DFT results

[DFT (r2SCAN)] TiAl3 (I4/mmm), P_i, most favorable site, P coordination: 5 Al + 4 Ti, host Al off-lattice: vibrational energy ħω of P in the fixed host (lowest of three modes) = 37 meV, vibrational energy ħω of P in the fixed host (middle of three modes) = 37 meV, vibrational energy ħω of P in the fixed host (highest of three modes) = 44 meV